formula & symmetry & case & functional & result \\
\hline
Al5NAs2Bi2 & R3m & - & hybrid DFT (HSE06) & density of states within about 0.2 eV of the Fermi level 0.120 states/eV per atom \\
monoclinic C$_{7}$H$_{8}$S & P2$_{1}$ & 2 GPa & HSE06+D3 & lattice constant a 5.345 Å; lattice constant b 4.726 Å; lattice constant c 11.67 Å; density 1.409 g/cm³; mean distance to the nearest neighbour 1.135 Å; shortest distance from H to its first shell of neighbours 1.078 Å \\